| formula | space group | case | method | remark | result |
|---|---|---|---|---|---|
| CaNi2SiAs | I4mm | Ga substituting for As, 1 in 5 | optB86b-vdW | doubtful: it includes the strain energy of another functional's geometry | substitution energy 0.7 eV |
| (110) Co3Pt5 surface | P4/mmm | 5.7-Å-thick slab | HSEsol | - | calculated Eg 0.0 eV |
| ScMnAl | Imma | - | DFT-r2SCAN | - | electronic DOS in a window of about ±0.4 eV centered on the Fermi energy 0.975 states/eV per atom |
| BaPbCl4 | P4/mmm | - | PET-OMat-S (machine-learned potential) | - | lowest Γ-point phonon frequency excluding acoustic modes (imaginary reported as negative) 10.33 1/cm |